Task: estimate the BEEF-vdW result for the (110) facet of Ru3CoNiAl5 in P4mm, tetragonal (6.3 Å film) (remark: doubtful: it includes the strain energy of another functional's geometry).
Answer: surface energy per unit area 2.19 J m-2

Q: What does DFT-r2SCAN give for the (100) facet of lead diselenide in I4/mcm, tetragonal (6.4 Å film)?
A: The surface energy per unit area is 0.36 J m-2.

Q: What does DFT-r2SCAN give for the (100) facet of AuSnAs in C2, monoclinic (16.7 Å film)?
A: The surface energy per unit area is 0.51 J m-2.

Q: What does PET-MAD-S 1.6 (machine-learned potential) give for the (111) facet of Sc6In2N in Fm-3m, cubic (20.6 Å film)?
A: The surface energy per unit area is 1.31 J m-2.

Task: estimate the DFT-r2SCAN result for the (001) surface of TiTaSb in I4/mmm (21.4 Å film).
Answer: surface energy per unit area 0.83 J m-2

Task: estimate the DFT-r2SCAN result for the (001) facet of hafnium(IV) oxide in C2/m, monoclinic (8.1 Å film).
Answer: surface energy per unit area 1.52 J m-2

Q: What does N12 give for the (100) facet of Mg2HgZnSe4 in I-42m, tetragonal (5.9 Å film) (remark: doubtful: it includes the strain energy of another functional's geometry)?
A: The surface energy per unit area is 0.75 J m-2.

Q: What does DFT-PBEsol give for the (11-20) surface of FeCoPtNi in R3m (5.2 Å film)?
A: The surface energy per unit area is 2.33 J m-2.

Task: estimate the DFT (LDA) result for the (110) facet of Zr2Ag3 in I4/mmm, tetragonal (4.7 Å film) (remark: doubtful: it includes the strain energy of another functional's geometry).
Answer: surface energy per unit area 1.59 J m-2

Q: What does DFT-HSE06 give for the (001) facet of V4Al5 in I4/mmm, tetragonal (5.3 Å film) (remark: doubtful: it includes the strain energy of another functional's geometry)?
A: The surface energy per unit area is 1.92 J m-2.

Q: What does MACE-MPA-0 (machine-learned potential) give for the (10-10) facet of Cr2Al in P-3m1, trigonal (7.0 Å film)?
A: The surface energy per unit area is 2.77 J m-2.

Q: What does DFT-PBEsol give for the (110) facet of Y3AuZn2 in P4/mmm, tetragonal (5.0 Å film)?
A: The surface energy per unit area is 1.21 J m-2.

Task: estimate the DFT (LDA) result for the (11-20) surface of TiCuAl in P-6m2 (6.3 Å film) (remark: doubtful: it includes the strain energy of another functional's geometry).
Answer: surface energy per unit area 2.11 J m-2

Q: What does EAM (force field) give for the (101) facet of Pt2Ag3 in I4/mmm, tetragonal (11.0 Å film)?
A: The surface energy per unit area is 1.66 J m-2.

Q: What does DFT-r2SCAN give for the (11-20) facet of KInH in R-3m, rhombohedral (10.2 Å film) (remark: doubtful: it includes the strain energy of another functional's geometry)?
A: The surface energy per unit area is 0.45 J m-2.

Q: What does mBEEF give for the (11-20) surface of CdAl4Sb4S in R3m (4.3 Å film) (remark: doubtful: it includes the strain energy of another functional's geometry)?
A: The surface energy per unit area is 0.48 J m-2.